We ran PBEsol on HSE06 geometries on a Ge-for-N substitution in beta-silicon nitride in P6₃/m, No. 176 (charge 0, spin 1/2, on the N site with 3 Si at a mean 1.73 Å, about C3h symmetry, nucleus: Si with 4 N at 1.74 to 1.76 Å, 3.37 Å from the atom with the most spin, mean of 6 alike) (remark: this charge is never the stable one) and found that its atomic spin population (Voronoi partitioning) is 0.004 electrons. We ran ωB97X-D3(BJ) on gaseous SiH3(tBu)⁺ (doublet, cation of: (tert-butyl)silane) and found that its Hirshfeld charge on Si is 0.50 e, its Hirshfeld charge per terminal H on the central Si atom is -0.02 e, its Hirshfeld charge on the tert-butyl group is 0.57 e, its integrated spin density on the Si atom (Hirshfeld partitioning) is 0.24, its integrated spin density per monoatomic H ligand of the central Si (Hirshfeld partitioning) is 0.02 and its Hirshfeld spin population on the tert-butyl ligand is 0.70. We ran DFT-HSE06 on a Na interstitial defect in cubic boron phosphide (remark: a lower state may be missing; this method missed its lab check) and found that its highest stable charge state is 1 e and its lowest stable defect charge state is 0.00 e. When Ni(TMEDA)Cl₂* conversion to Ni(TMEDA)Cl* by reaction with AlH₂* (by-product AlH₂Cl*) on the Al/Ni-terminated NiAl(110) slab (tmeda: tetramethylethylenediamine) is calculated with optB88-vdW//rev-vdW-DF2 (remark: this method puts whole depositions too far uphill), the reaction energy relative to isolated adsorbed species, without coadsorbate interactions is -1.40 eV. We ran r2SCAN+rVV10//rev-vdW-DF2 on monoclinic Rh₄Al₁₃ in C2/m, No. 12 and found that its formation energy from the elements is -0.64 eV per atom. When the reaction APTES → C9H22NO3Si* + H* (by N-H scission, opening one of the surface's Si-O bonds; APTES = (3-aminopropyl)triethoxysilane) on methylated a-SiO₂ (SiOCH model) with 2.8 Si-CH₃ and 1.4 OH per nm² (in-plane cell area 1.45 nm², pressure of the gas 10 Pa) is calculated with transition-state theory on HSE06-D3(BJ)//r2SCAN+rVV10 (remark: r2SCAN+rVV10 missed its lab check on sticking probabilities; one patch of a glass that a learned potential made; the product can fall back, so it assumes a further step that takes 1 s; the slab may have a lower form; with estimated vibrations), the lg(r_net / s⁻¹) per site, competing pathways excluded, T = 150 °C is -7.4, the lg(r_net / s⁻¹) per site, competing pathways excluded, T = 250 °C is -9.3, the lg(r_net / s⁻¹) per site, competing pathways excluded, T = 350 °C is -10.8 and the lg(r_net / s⁻¹) per site, competing pathways excluded, T = 450 °C is -11.9. When monoclinic (P21/c) Hf0.5Zr0.5O2 with Al on 6.25% of the cation sites, Ga on 6.25% of the cation sites and compensating vacancies on 3.12% of the O sites (stress-free, one quasi-random Hf14Zr14Al2Ga2O62 cell) is calculated with HSE06 on r2SCAN+rVV10 geometries (remark: not checked against measurements), the calculated bandgap (counting any defect levels) is 5.32 eV. We ran r2SCAN ΔSCF on a Ga atom (with a share of the trapped electrons; neighbours O at 1.96, 1.97, 1.98 and 2.17 Å; nearest metal Ga at 2.52 Å; 1.72 Å from the defect) at an O vacancy (charge 0; the missing O was bonded to 3 Ga; nearest metals Ga at 1.3 Å, Ga at 1.7 Å, Ga at 2.4 Å, Ga at 3.3 Å and Ga at 3.7 Å) in Ga₂O₃ in the amorphous state (remark: not checked against measurements; a learned potential made the glass) and found that its ΔEB(Ga 2p) with respect to the pristine-film Ga average is -0.36 eV. We ran optB88-vdW//rev-vdW-DF2 on the surface reaction CHCH(O)CHC(ads) + O(ads) → CCHCH(C)O(ads) + OH(ads) on Ru(0001) (remark: the same calculation in rev-vdW-DF2 missed its lab check) and found that its E_act vs. separately adsorbed reactants is 1.65 eV. We ran r2SCAN+rVV10 on a free-standing (001) slab of polar orthorhombic (Pca21) HfO₂ with 6 cation layers (polarization along c, 1 OH⁻ adsorbed on the positive surface and 1 H⁺ on the negative surface per 26 Å² cell) (remark: not checked against measurements) and found that its avg. bond length (cation layer no. 1 from the +P surface) is 2.078 Å, its avg. bond length (cation layer no. 2 from the +P surface) is 2.133 Å, its avg. bond length (cation layer no. 3 from the +P surface) is 2.132 Å, its avg. bond length (cation layer no. 4 from the +P surface) is 2.132 Å, its avg. bond length (cation layer no. 5 from the +P surface) is 2.132 Å and its avg. bond length (cation layer no. 6 from the +P surface) is 2.095 Å. When wurtzite AlN:Hf with 6.25% cation-site substitution and 2.08% of cation sites vacant for charge compensation (cell relaxed to zero stress, single Al₄₄Hf₃N₄₈ SQS, all units switched together via the layered hexagonal phase) is calculated with DFT (LDA) (remark: not checked against measurements), the barrier height for polarization switching is 143.5 meV per formula unit, the energy of the switched state relative to the initial state, with the dopant sites unchanged is 2.4 meV per formula unit and the spontaneous polarization Ps (half the switched charge along c) is 129.0 μC/cm². We ran RPBE//rev-vdW-DF2 on the reaction Al(CH3CH(CH2)CH3)2(CH3)* → Al(CH3CH(CH2)CH3)2* + CH3* on Al-terminated Al3Ta(110) (remark: this method puts whole depositions too far uphill; a bond is so stretched that an adsorbate may be little more than its pieces) and found that its reaction energy relative to isolated adsorbed species, without coadsorbate interactions is 0.04 eV. When PH3 adsorbed on fluorinated rutile SnO2(110), with 4.7 terminal F and 4.7 bridging F per nm² (coverage 0.78 per nm², intact) is calculated with RPBE-D3//r2SCAN+rVV10 (remark: not checked against measurements; depends on the slab's thickness; at best metastable, as a reacted form is lower in r2SCAN+rVV10), the electronic adsorption energy ΔE_ads, exothermic negative is -0.38 eV. When the surface reaction Co(CH₃)Cl_ads → CoCl_ads + CH₃_ads over Co(0001) is calculated with harmonic transition-state theory on r2SCAN+rVV10//rev-vdW-DF2 (remark: the same calculation in rev-vdW-DF2 missed its lab check on barriers), the log10 of the forward rate constant in s⁻¹ at 200 °C is 9.4, the log10 of the forward rate constant in s⁻¹ at 300 °C is 10.0, the log10 of the forward rate constant in s⁻¹ at 400 °C is 10.5 and the log10 of the reverse reaction rate per site in s⁻¹ at unit coverages and 300 °C is 8.4. When a metal with a share of the trapped electrons at interstitial H (charge -1; with two electrons trapped on metals) in a-In-Ga-O (cation ratio In:Ga = 1:1) is calculated with LAK on r2SCAN geometries (remark: such values missed their lab check, which had only other elements; a learned potential made the glass; some sites may ionize in a larger cell; some sites aren't minima in HSE06; most sites include a lasting rearrangement of the glass; most sites are probably less stable than at charge +1), the average absolute ¹¹⁵In quadrupole coupling constant C_Q for the 8 sites where In is bonded to 5 O is 263 MHz. We ran DFT-HSE06 on L12 PdCu₃ in Pm3̄m, No. 221 (r2SCAN lattice parameters and atomic positions) and found that its ρ₀λ figure of merit in the constant-mean-free-path approximation is 8.76 ×10⁻¹⁶ Ω m². We ran LAK on V_O in TiN(001)/m-ZrO₂(010)/TiN(001) with 5.5 additional O/nm² (2.0 Å from the outermost atomic plane of the electrode at interface 1, coordinated by 1 Ti and 2 Zr, 9.2×10¹³ cm⁻²) (remark: one site in one model; the defect moves or rebonds away from this site; includes another atom's leaving its site; not checked against measurements) and found that its defect formation energy at the electrode Fermi level, referenced to O₂ molecules is 1.72 eV, its energy to scavenge this O into the electrode by exchange with an inner N, which moves towards or into the interface (ΔE < 0 favourable) is 1.03 eV, its O scavenging energy, site to pre-existing electrode N vacancy (negative if favorable) is -3.01 eV and its energy to move O from this site to the nearer interface (negative if favorable) is -0.14 eV. We ran r2SCAN + SOC + Boltzmann transport with a constant mean free path on YPd2Si in Pnma (r2SCAN structure, axes c < b < a) (remark: the same calculation in r2SCAN missed its lab check; so anisotropic that a polycrystal's value can lie far from the mean) and found that its ordinary RH (B ∥ a, B → 0, 295 K) is -3.21 ×10⁻¹⁰ m³/C, its ordinary low-field Hall coefficient RH for B ∥ b at 295 K (negative for electrons) is 2.74 ×10⁻¹⁰ m³/C, its low-field ordinary Hall coefficient RH at 295 K for B ∥ c is -9.23 ×10⁻¹⁰ m³/C and its ordinary ⟨RH⟩ (295 K, B → 0, orientation average) is -3.23 ×10⁻¹⁰ m³/C. We ran B2GP-PLYP-D3(BJ)//ωB97X-D3(BJ) on the gas-phase dissociative ionization e⁻ + AlH2Me → AlHMe + H⁺ + 2 e⁻ (remark: not checked against measurements) and found that its thermodynamic threshold energy at 0 K is 17.10 eV. When an H atom (neighbours Zn at 1.68 Å (which has 3 O), Zn at 2.01 Å (4 O), Zn at 2.16 Å (4 O); nearest O at 2.55 and 2.70 Å) at interstitial H (charge -1; as H on metal; nearest metals Zn at 1.7 Å, Zn at 2.0 Å, Zn at 2.2 Å, Zn at 3.0 Å and Ga at 3.2 Å) in a-Ga-Zn-O (cation ratio Ga:Zn = 1:5) is calculated with HSE06 on r2SCAN geometries (remark: such values missed their lab check, which had only other elements; a learned potential made the glass; usually not the lowest form at this charge), the electric quadrupole coupling constant C_Q of the ²H nucleus is 0.039 MHz and the quadrupolar asymmetry parameter ηQ is 0.17. We ran transition-state theory on ωB97M-V//PBE0-D3(BJ) with Lindemann falloff on the gas-phase reaction AlH2Br → AlBr + H2 (remark: this method missed its lab check on main-group rates; the program warned about an electronic state) and found that its log10 of the rate constant in s⁻¹ at 300 °C in 100 Pa of N₂ is -17.0. We ran r2SCAN ΔSCF on r2SCAN+rVV10 geometries on a surface Ir atom (bonded to H and 9 Ir, and to C of the adsorbate; 0.2 Å above the adsorbate-free surface's top heavy atom) beside the adsorbed product of the step Me* → CH2* + H* (earlier: Me is adsorbed alone) on clean (111) surface of iridium (adsorbed at a surface density of 0.98 × 10¹⁴ per cm²) (remark: the product may have lower forms) and found that its BE(Ir 4f7/2) relative to the Fermi edge with single-line experimental calibration is 60.61 eV, its Ir 4f7/2 CLS relative to the substrate component is -0.20 eV, its initial-state term of ΔEB(Ir 4f7/2) relative to the substrate line is -0.36 eV and its final-state component of the Ir 4f7/2 CLS (referenced to the substrate line) is 0.16 eV. When a H interstitial defect in cubic zirconium mononitride in Fm3̄m, No. 225 (most stable position, H coordination: 4 Zr + 4 N) is calculated with DFT-r2SCAN (remark: rough, from a coarse k-mesh), the relaxation volume is 3.0 Å³. When interstitial H near the interface of Si₃N₄ on the polar faces of Al₀.₂₅Ga₀.₇₅N (1.2 Å into the Al0.25Ga0.75N from interface 1, the metal face, (0001), of Al0.25Ga0.75N against Si3N4, bonded to 1 N at charge +1, bonded to 2 Al + 1 Ga at charge -1, Fermi level at the VBM of Al0.25Ga0.75N, against H2 molecules) is calculated with DFT-r2SCAN (remark: one site in one model; the H stays a proton, with its electrons on the stack's own atoms; not checked against measurements), the formation energy for a defect charge of 0 is 2.63 eV.